Calculated properties

r2SCAN+rVV10 run on amorphous Si₃N₄ surface with 4.3 NH₂ nm⁻² and 4.3 NH nm⁻², SiCl4 adsorbed, 1.16 nm² cell (remark: includes a surface proton's move; one patch of a glass that a learned potential made; the slab has a lower form) finished: d_min(Si_molecule–N_surface) = 1.69 angstrom, d_min(Cl_molecule–H_surface) = 2.23 angstrom, maximum relative elongation of the molecule's Si–Cl bonds on adsorption = 17 %, adsorbate net charge from Bader analysis = -0.09 e